Calculated properties

* rhombohedral Rb3La3PaSe8 in No. 166: r2SCAN+rVV10 number of 4p electrons per rubidium atom in filled states 6.0, mean energy of the filled rubidium 4p states measured from the valence band edge -11.79 eV, number of 5d electrons per lanthanum atom in filled states 1.7, number of 4f electrons per lanthanum atom in filled states 0.2, mean energy of the filled lanthanum 4f states measured from the valence band edge -2.32 eV, number of 6d electrons per protactinium atom in filled states 2.4
* tetragonal Mn2VF6 in No. 136: r2SCAN+U shear modulus 30.0 GPa, Young modulus 81.8 GPa, Poisson's ratio 0.36, density 3.91 g/cm^3, incompressibility K 96.2 GPa, universal anisotropy index A^U 3.1
* trigonal RbK3Ru2O8 in No. 164: HSE06 calculated smallest direct band-gap energy Eg,dir 2.63 eV
* tetragonal Fr2SeI4 in No. 139: r2SCAN+rVV10 energy separation ΔE to the next valence band 0.25 eV